Calculated properties

RhTi₂Te₄ (C2/m), (103) facet by DFT-r2SCAN => surface energy 0.35 J m-2
Tl₃AsSe₃ (thallium arsenic selenide) (R3m), (213̄1) facet by r²SCAN+rVV10 => surface energy 0.37 J m-2